Calculated properties

crystal; symmetry; functional; result
Ag8AuTe6; R-3; r2SCAN+rVV10; "field gradient Vzz (Te) -22.0 ×10²¹ V/m²; field gradient's asymmetry (Te) 0.96"
scandium iridium boride ScIrB4; Pbam; DFT-r2SCAN; "field gradient Vzz (Sc) -0.45 ×10²¹ V/m²; field gradient's asymmetry (Sc) 0.31; quadrupole coupling size (Sc) 2.39 MHz; highest NQR line (Sc) 0.507 MHz"
yttrium scandium antimonide YScSb; I4/mmm; r2SCAN+rVV10; "field gradient Vzz (Sb) 1.73 ×10²¹ V/m²; field gradient's asymmetry (Sb) 0.00; quadrupole coupling size (Sb) 22.7 MHz; highest NQR line (Sb) 6.80 MHz"
intermetallic Hf4Cu2Zn5; P2/m; DFT-r2SCAN; "field gradient Vzz (Cu) -3.59 ×10²¹ V/m²; field gradient's asymmetry (Cu) 0.90; quadrupole coupling size (Cu) 19.1 MHz; highest NQR line (Cu) 10.8 MHz"
Y3Al3Ge2; Cmcm; DFT-r2SCAN; "field gradient Vzz (Ge) 5.20 ×10²¹ V/m²; field gradient's asymmetry (Ge) 0.24; quadrupole coupling size (Ge) 24.6 MHz; highest NQR line (Ge) 4.09 MHz"
Cu2LaSb2O4S2; I4/mmm; r2SCAN+rVV10; "field gradient Vzz (O) 8.72 ×10²¹ V/m²; field gradient's asymmetry (O) 0.94; quadrupole coupling size (O) 5.40 MHz; highest NQR line (O) 1.44 MHz; field gradient Vzz (S) -4.22 ×10²¹ V/m²; field gradient's asymmetry (S) 0.00"
MnTl2Br2Cl2; C2/m; r2SCAN+U+rVV10; "field gradient Vzz (Tl) -6.02 ×10²¹ V/m²; field gradient's asymmetry (Tl) 0.62; field gradient Vzz (Mn) -3.87 ×10²¹ V/m²; field gradient's asymmetry (Mn) 0.36; quadrupole coupling size (Mn) 30.9 MHz; highest NQR line (Mn) 9.05 MHz"
magnesium gallium bromide MgGa2Br8; C2/m; r2SCAN+rVV10; "field gradient Vzz (Mg) 0.64 ×10²¹ V/m²; field gradient's asymmetry (Mg) 0.29; quadrupole coupling size (Mg) 3.07 MHz; highest NQR line (Mg) 0.905 MHz; field gradient Vzz (Ga) -3.93 ×10²¹ V/m²; field gradient's asymmetry (Ga) 0.64"
Zr2Pt2Bi; P4/mbm; DFT-r2SCAN; "field gradient Vzz (Zr) 10.6 ×10²¹ V/m²; field gradient's asymmetry (Zr) 0.30; quadrupole coupling size (Zr) 45.3 MHz; highest NQR line (Zr) 13.4 MHz; field gradient Vzz (Bi) -5.52 ×10²¹ V/m²; field gradient's asymmetry (Bi) 0.00"
BiInNbO6; P42nm; DFT-r2SCAN; "field gradient Vzz (Bi) -13.1 ×10²¹ V/m²; field gradient's asymmetry (Bi) 0.87; quadrupole coupling size (Bi) 134 MHz; highest NQR line (Bi) 20.9 MHz; field gradient Vzz (In) 7.09 ×10²¹ V/m²; field gradient's asymmetry (In) 0.28"
intermetallic SrNiCuGa; R3m; DFT-r2SCAN; "field gradient Vzz (Ga) 12.4 ×10²¹ V/m²; field gradient's asymmetry (Ga) 0.00; quadrupole coupling size (Ga) 51.2 MHz; highest NQR line (Ga) 25.6 MHz"
NaGeVSe3; P2_1/m; r2SCAN+rVV10; "field gradient Vzz (Na) -0.62 ×10²¹ V/m²; field gradient's asymmetry (Na) 0.74; quadrupole coupling size (Na) 1.57 MHz; highest NQR line (Na) 0.852 MHz; field gradient Vzz (Ge) -8.57 ×10²¹ V/m²; field gradient's asymmetry (Ge) 0.05"